{"formula": "CdF6Sn", "sg": "R-3", "xc": "r²SCAN0", "E_f [eV atom⁻¹]": -2.7}
{"formula": "Br4FePb", "sg": "C2/m", "xc": "r²SCAN+rVV10", "E_f [eV atom⁻¹]": -0.8}
{"formula": "Nb2Si3W3", "sg": "I4/m", "xc": "PBE", "E_f [eV atom⁻¹]": -0.4}
{"formula": "Au3BMn", "sg": "Pmmn", "xc": "r2SCAN", "E_f [eV atom⁻¹]": -0.1}
{"formula": "CaCl6Sn2", "sg": "Amm2", "xc": "r²SCAN+rVV10", "E_f [eV atom⁻¹]": -1.7}
{"formula": "BC2LuMg", "sg": "R3m", "xc": "r2SCAN", "E_f [eV atom⁻¹]": -0.3}
{"formula": "BaBe2O3", "sg": "P6/mmm", "xc": "HSE06", "E_f [eV atom⁻¹]": -2.7}
{"formula": "CuMnP", "sg": "Pnma", "xc": "PBE", "E_f [eV atom⁻¹]": -0.2}
{"formula": "Bi2CdCs4", "sg": "P42/mnm", "xc": "r²SCAN+rVV10", "E_f [eV atom⁻¹]": -0.5}
{"formula": "Cl6CoNiTl2", "sg": "P21/c", "xc": "r²SCAN+U+rVV10", "E_f [eV atom⁻¹]": -1.1}
{"formula": "BrCl3O4Si3", "sg": "C2", "xc": "r2SCAN", "E_f [eV atom⁻¹]": -2.2}
{"formula": "KV2O4", "sg": "Pmmn", "xc": "r²SCANh", "E_f [eV atom⁻¹]": -2.6}